Calculated properties

## HfZrO4 (space group Pc), Si on Hf's site, polar orthorhombic phase, Hf and Zr in alternate (001) planes, charge -1, spin 1/2, about C1 symmetry, nucleus: Si with 3 O at 1.67 to 1.70 Å, part of the defect and with the most spin
HSE06 results
net spin on the atom (in its Voronoi cell): 0.602 electrons
net s spin on the atom (in its PAW sphere): 0.182 electrons
net p spin on the atom (in its PAW sphere): 0.170 electrons
net d spin on the atom (in its PAW sphere): 0.007 electrons